Simulation summary

Task: estimate the r²SCAN on HSE06 geometries result for chlorine incorporated on the oxygen sublattice adjacent to chlorine incorporated on the oxygen sublattice in corundum (alumina) (charge +1, spin 1/2, about C1 symmetry, nucleus: Cl with 3 Al at 2.13 to 2.31 Å, part of the defect, 2.79 Å from the atom with the most spin) (remark: this charge is never the stable one; the isotropic part lacks core polarization; in a test radical the isotropic part was over 25% off the all-electron value).
Answer: isotropic ³⁵Cl hyperfine coupling a 2.08 MHz and axial ³⁵Cl hyperfine coupling b (A∥ = a + 2b) 0.13 MHz

Q: What does PBEsol on HSE06 geometries give for lithium incorporated on the gallium sublattice adjacent to chlorine incorporated on the oxygen sublattice in monoclinic gallium oxide (charge +1, spin 1, on the Ga site with 4 O at a mean 1.84 Å and the O site with 3 Ga at a mean 1.91 Å, about Cs symmetry, nucleus: Cl with 1 Li at 2.24 Å and 2 Ga at 2.35 Å, part of the defect, 3.01 Å from the atom with the most spin) (remark: the isotropic part lacks core polarization; in a test radical the isotropic part was over 25% off the all-electron value)?
A: The isotropic ³⁵Cl hyperfine coupling a is 0.87 MHz and the axial ³⁵Cl hyperfine coupling b (A∥ = a + 2b) is 2.55 MHz.